formula & space group & system & functional & remark & result \\
\hline
Co2NiSi6(11-20) surface & P-3m1 & thickness t = 5.6 Å & GGA-PBEsol & - & surface energy 1.91 J/m² \\
TiTaSi2(1 0 0) surface & Immm & thickness t = 5.4 Å & PW91 & doubtful & density of states within about 0.2 eV of the Fermi level 0.847 states/eV per atom \\